{"formula": "GaAl7N8", "sg": "Cm", "case": "substitutional Ge impurity at the Ga site, ordered compound, μ_i set to the pure elements", "xc": "HSE", "remark": "not checked against measurements", "formation energy ΔE_f with the Fermi level at the center of the bandgap [eV]": 0.87, "stable charge state q at midgap E_F [e]": 1, "formation energy in the +1 charge state with the Fermi level at the valence band maximum [eV]": -1.74}
{"formula": "4H-SiC", "case": "Fe interstitial, μ_i = μ_i(pure element) for every species", "xc": "HSE", "remark": "a lower state may be missing; a hybrid suits this metal reservoir poorly; not checked against measurements", "formation energy ΔE_f with the Fermi level at the center of the bandgap [eV]": 5.02, "stable charge state q at midgap E_F [e]": 1, "formation energy in the +2 charge state with the Fermi level at the valence band maximum [eV]": 2.53, "formation energy in the +1 charge state with the Fermi level at the valence band maximum [eV]": 3.45, "formation energy in the 0 charge state with the Fermi level at the valence band maximum [eV]": 5.50, "formation energy in the -1 charge state with the Fermi level at the valence band maximum [eV]": 8.08}
{"formula": "HfZrO4", "sg": "P21", "case": "H interstitial, ordered compound, μ_i set to the pure elements", "xc": "r²SCAN with HSE06 band edges", "remark": "a lower state may be missing; not checked against measurements", "formation energy ΔE_f with the Fermi level at the center of the bandgap [eV]": 0.25, "stable charge state q at midgap E_F [e]": 1}
{"formula": "baddeleyite (ZrO2)", "case": "substitutional Er impurity at the Zr site, μ_i = μ_i(pure element) for every species", "xc": "rev-vdW-DF2 with HSE06 band edges", "remark": "the guest's 4f shell is frozen; not checked against measurements", "formation energy ΔE_f with the Fermi level at the center of the bandgap [eV]": 0.84, "stable charge state q at midgap E_F [e]": -1}
{"formula": "InSb", "case": "F interstitial, μ_i = μ_i(pure element) for every species", "xc": "r²SCAN+rVV10 with HSE06 band edges", "remark": "an unsure finite-size correction; a lower state may be missing; not checked against measurements", "formation energy ΔE_f with the Fermi level at the center of the bandgap [eV]": -2.63, "stable charge state q at midgap E_F [e]": -1}
{"formula": "AlSb", "case": "O interstitial, μ_i = μ_i(pure element) for every species", "xc": "rev-vdW-DF2 with HSE06 band edges", "remark": "a lower state may be missing; not checked against measurements", "formation energy ΔE_f with the Fermi level at the center of the bandgap [eV]": -2.54, "stable charge state q at midgap E_F [e]": -2}
{"formula": "monoclinic HfO2", "sg": "P21/c", "case": "interstitial N, with the pure elements as reservoirs", "xc": "HSE", "remark": "a lower state may be missing; not checked against measurements", "formation energy ΔE_f with the Fermi level at the center of the bandgap [eV]": 4.66, "stable charge state q at midgap E_F [e]": -1, "formation energy in the +3 charge state with the Fermi level at the valence band maximum [eV]": -0.55, "formation energy in the +2 charge state with the Fermi level at the valence band maximum [eV]": 0.41, "formation energy in the +1 charge state with the Fermi level at the valence band maximum [eV]": 2.42, "formation energy in the 0 charge state with the Fermi level at the valence band maximum [eV]": 4.93}
{"formula": "c-In2O3", "case": "substitutional Cd impurity at the In site, Wyckoff position 24d, 6 O neighbors, mean distance 2.19 Å, chemical potentials referenced to the elemental phases (Δμ_i = 0)", "xc": "rev-vdW-DF2 with HSE06 band edges", "remark": "a lower state may be missing; not checked against measurements", "formation energy ΔE_f with the Fermi level at the center of the bandgap [eV]": 2.98, "stable charge state q at midgap E_F [e]": -1}
{"formula": "h-BN", "sg": "P63/mmc", "case": "substitutional Zr impurity at the B site, μ_i = μ_i(pure element) for every species", "xc": "rev-vdW-DF2 with HSE06 band edges", "remark": "not converged with the cell's size; not checked against measurements", "formation energy ΔE_f with the Fermi level at the center of the bandgap [eV]": 3.73, "stable charge state q at midgap E_F [e]": 1}
{"formula": "zinc-blende GeSi", "case": "substitutional C impurity at the Si site, μ_i = μ_i(pure element) for every species", "xc": "HSE", "remark": "not checked against measurements", "formation energy ΔE_f with the Fermi level at the center of the bandgap [eV]": 2.45, "stable charge state q at midgap E_F [e]": 0.00, "formation energy in the 0 charge state with the Fermi level at the valence band maximum [eV]": 2.45}
{"formula": "tetragonal BaTiO3", "sg": "P4mm", "case": "As on Ti's site, with the pure elements as reservoirs", "xc": "rev-vdW-DF2 with HSE06 band edges", "remark": "the perfect host is probably unstable at 0 K; not checked against measurements", "formation energy ΔE_f with the Fermi level at the center of the bandgap [eV]": 5.98, "stable charge state q at midgap E_F [e]": 1}
{"formula": "diamond cubic Si", "sg": "Fd-3m", "case": "As on Si's site, with the pure elements as reservoirs", "xc": "rev-vdW-DF2 with HSE06 band edges", "remark": "not checked against measurements", "formation energy ΔE_f with the Fermi level at the center of the bandgap [eV]": 0.18, "stable charge state q at midgap E_F [e]": 1}
{"formula": "beta-Ga2O3", "sg": "C2/m", "case": "Cr interstitial, μ_i = μ_i(pure element) for every species", "xc": "rev-vdW-DF2 with HSE06 band edges", "remark": "a lower state may be missing; an unsure finite-size correction; not checked against measurements", "formation energy ΔE_f with the Fermi level at the center of the bandgap [eV]": -0.14, "stable charge state q at midgap E_F [e]": 3}
{"formula": "AlN", "case": "substitutional Cl impurity at the N site, μ_i = μ_i(pure element) for every species", "xc": "rev-vdW-DF2 with HSE06 band edges", "remark": "not converged with the cell's size; not checked against measurements", "formation energy ΔE_f with the Fermi level at the center of the bandgap [eV]": 3.68, "stable charge state q at midgap E_F [e]": 2}
{"formula": "rutile (TiO2)", "case": "N interstitial, μ_i = μ_i(pure element) for every species", "xc": "rev-vdW-DF2 with HSE06 band edges", "remark": "a lower state may be missing; not checked against measurements", "formation energy ΔE_f with the Fermi level at the center of the bandgap [eV]": 3.58, "stable charge state q at midgap E_F [e]": 3}
{"formula": "rhombohedral Bi2Te3", "case": "substitutional Al impurity at the Bi site, μ_i = μ_i(pure element) for every species", "xc": "HSE", "remark": "not checked against measurements", "formation energy ΔE_f with the Fermi level at the center of the bandgap [eV]": -0.32, "stable charge state q at midgap E_F [e]": 0.00, "formation energy in the 0 charge state with the Fermi level at the valence band maximum [eV]": -0.32}
{"formula": "Cu2O", "sg": "Pn-3m", "case": "Cd on Cu's site, with the pure elements as reservoirs", "xc": "r²SCAN with HSE06 band edges", "remark": "not converged with the cell's size; not checked against measurements", "formation energy ΔE_f with the Fermi level at the center of the bandgap [eV]": 0.40, "stable charge state q at midgap E_F [e]": 1}
{"formula": "ZnInGaO4", "sg": "R3m", "case": "Ir on In's site, with the pure elements as reservoirs", "xc": "rev-vdW-DF2 with HSE06 band edges", "remark": "not checked against measurements", "formation energy ΔE_f with the Fermi level at the center of the bandgap [eV]": 2.35, "stable charge state q at midgap E_F [e]": 1}
{"formula": "2H-MoS2", "case": "Pt interstitial, μ_i = μ_i(pure element) for every species", "xc": "r²SCAN+rVV10 with HSE06 band edges", "remark": "a lower state may be missing; not checked against measurements", "formation energy ΔE_f with the Fermi level at the center of the bandgap [eV]": 1.74, "stable charge state q at midgap E_F [e]": 0.00}
{"formula": "zinc-blende CdS", "sg": "F-43m", "case": "substitutional O impurity at the S site, μ_i = μ_i(pure element) for every species", "xc": "HSE", "remark": "not checked against measurements", "formation energy ΔE_f with the Fermi level at the center of the bandgap [eV]": -0.05, "stable charge state q at midgap E_F [e]": 0.00, "formation energy in the 0 charge state with the Fermi level at the valence band maximum [eV]": -0.05}
{"formula": "CuAu-I GaAlAs2", "case": "substitutional Y impurity at the Ga site, ordered compound, μ_i set to the pure elements", "xc": "rev-vdW-DF2 with HSE06 band edges", "remark": "not checked against measurements", "formation energy ΔE_f with the Fermi level at the center of the bandgap [eV]": -0.28, "stable charge state q at midgap E_F [e]": 0.00}
{"formula": "cubic SrTiO3", "case": "B interstitial, μ_i = μ_i(pure element) for every species", "xc": "r²SCAN with HSE06 band edges", "remark": "a lower state may be missing; not checked against measurements", "formation energy ΔE_f with the Fermi level at the center of the bandgap [eV]": -3.00, "stable charge state q at midgap E_F [e]": 3}
{"formula": "sinoite (Si2ON2)", "case": "substitutional Ni impurity at the Si site, μ_i = μ_i(pure element) for every species", "xc": "r²SCAN with HSE06 band edges", "remark": "not checked against measurements", "formation energy ΔE_f with the Fermi level at the center of the bandgap [eV]": 5.49, "stable charge state q at midgap E_F [e]": -1}